intermediate of the MoO₂(OH)-OMoO₂OH + F⁻ reaction (Mo–O cleavage, aqueous, MoO₃ cluster model), 1 further explicit water, etchant at 1 mol/L, a path on which the metal first binds the new group; at this point: with the bond whole and a new group other than water on the metal
functional: ωB97M-V/SMD//B3LYP-D4
Mo-O Wiberg bond order (bond to the leaving group): 0.76
IAO net charge q(Mo) of the central atom: 1.92 e
leaving-oxygen IAO charge: -0.83 e
new-bond Mo–F Wiberg index: 0.56